DFT results

## CsCuF$_3$ in P4/mbm, (100) face, thickness t = 9.7 Å
r²SCAN+rVV10 results
surface energy γ: 0.4 J m⁻²

## AlHfNiPd in P6$_3$mc, neutral nickel vacancy, 32 atoms per supercell, pure elements as reference
r²SCAN results
formation enthalpy: 2.1 eV

## Au$_2$Ba$_5$Rh in Pbam, neutral barium vacancy (next to 2 Rh), 32-atom host supercell
r²SCAN results
mean radial shift ⟨Δr⟩ of the defect's first neighbours (negative if inward): -0.098 Å
largest atomic shift in the host crystal: 0.449 Å

## Al$_3$Cu$_2$Pt$_3$ in P4mm, neutral hydrogen at an interstitial site, 32-atom host supercell
HSE06 results
average DOS within approximately ±0.4 eV of the Fermi level: 0.278 states/eV per atom

## IrP2 in P21/c, (010) surface, 14.5 Å film
HISS results
CBM depth below vacuum: 5.0 eV

## CoCr$_7$Mo$_2$Sc$_2$ in Cmm2, small pair separation
HSEsol results
remark: doubtful: it includes the strain energy of another functional's geometry
binding energy E$_b$ of the defect pair (negative for attraction): -0.268 eV

## Sc2IrCu in P4/mmm, neutral Sc-on-Ir antisite, 32-atom cell, from the pure elements
HSE06 results
remark: doubtful: it includes the strain energy of another functional's geometry
formation enthalpy: 3.6 eV

## AgPd$_2$Zn$_6$ in P$\bar{6}$2m
PBEsol results
enthalpy of formation: -0.2 eV/atom

## NiAu2, (001) film, about 13 Å thick
BEEF-vdW results
net magnetization: 0.1 Bohr magnetons per atom

## As$_2$Ga$_5$PSb$_2$ in Cm, (010) face, thickness t = 6.1 Å
r²SCAN results
CBM depth below vacuum: 4.7 eV

## Zr5Te4 in I4/m, Mn substituting for Zr (12-fold site), 1 in 15
LDA results
remark: doubtful: it includes the strain energy of another functional's geometry
substitution energy: 1.8 eV

## Co2Ni3Si10 in I4/mmm
r²SCAN results
average DOS within approximately ±0.4 eV of the Fermi level: 0.155 states/eV per atom

## CsF$_6$LaSn in P321
PET-MAD-S 1.6 (machine-learned potential) results
enthalpy of formation: -3.5 eV/atom

## Cl$_2$Cs$_2$F$_2$Pb in I4/mmm, (100) face, thickness t = 4.9 Å
HSE06 results
computed bandgap: 5.3 eV

## InMg$_2$Rh$_4$Ti in P4/mmm, neutral indium vacancy, 32-atom host supercell
vdW-DF3-opt1 results
average DOS within approximately ±0.4 eV of the Fermi level: 0.413 states/eV per atom

## MnIr2Ga in Fm-3m, Cr substituting for Mn, 1 in 8
MACE-MPA-0 (machine-learned potential) results
substitution energy: 0.5 eV